DFT results

Calculations on orthorhombic Sc2PtCdZn2 (Amm2, #38) (+3.6% shear strain between [100] and [010]) with WC yield an electronic density of states near the Fermi level (within about 0.4 eV) of 0.736 states/eV per atom.